First-principles data

According to PBEsol ΔSCF on HSE06 geometries, a C atom (bonded to 1 C at 1.30 Å and 2 Si at 1.83 Å; bonded to the added C; 6.1 Å into the 4H-SiC from the interface at the C face (000-1) of 4H-SiC) at interstitial C (charge +1; spin moment 1 μB; 5.3 Å into the 4H-SiC from the interface at the C face (000-1) of 4H-SiC) in a stack of SiO2 on the {0001} faces of 4H-SiC (remark: atoms' shifts narrowly missed their lab check; one small model of the interface; includes a move of the unpaired electrons, which photoemission may not show) has a final-state contribution to the C 1s core-level shift relative to the mean line inside defect-free 4H-SiC of -0.67 eV.